Sr4Ca3, (110)-oriented film, roughly 10 Å in thickness, a {110} face of the cubic parent, outermost calcium substituted with barium by DFT (PBEsol) → average nearest-neighbor distance 3.876 Å, height difference Δz between the highest and lowest atoms 6.878 Å, substituent–host NN distance in the slab 3.926 Å
Ni6SnTeSe in I4mm, #107, (100) surface, 5.6 Å thick film by r2SCAN meta-GGA (remark: doubtful: the cells may differ in a second way, such as a distortion that only some of them made, so their differences needn't come from the stated change) → average nearest-neighbor distance 2.391 Å, slab thickness between the outermost nuclei 6.670 Å, smallest interatomic separation 2.280 Å